| Crystal | Symmetry | Case | Theory | Closest lead–selenium distance, charge state 0 [Å] | Lead displacement from the lattice site in the 0 charge state [Å] | Closest lead–selenium distance, charge state -1 [Å] | Lead displacement from the lattice site in the -1 charge state [Å] | Closest lead–selenium distance, charge state -2 [Å] | Lead displacement from the lattice site in the -2 charge state [Å] |
|---|---|---|---|---|---|---|---|---|---|
| 2H-tungsten diselenide | P6₃/mmc | Pb_W | HSE06 | 2.69 | 0.08 | 2.68 | 0.18 | 2.68 | 0.23 |